* amorphous In-Ga-Zn oxide (In:Ga:Zn = 1:2:1), O atom (bonded to 1 In, 1 Ga and 1 Zn at 1.81 to 2.25 Å), defect-free, quenched sample 7: r2SCAN (remark: such values missed their lab check; a learned potential made the glass) ¹⁷O QCC (C_Q) 5.78 MHz, EFG asymmetry parameter η 0.24
* amorphous In-Ga-Zn-O (In:Ga:Zn = 4:1:1), O atom (bonded to 2 In, 1 Ga and 1 Zn at 1.86 to 2.54 Å), quenched structure 7, no defects: r2SCAN (remark: such values missed their lab check; a learned potential made the glass) ¹⁷O QCC (C_Q) 3.03 MHz, EFG asymmetry parameter η 0.73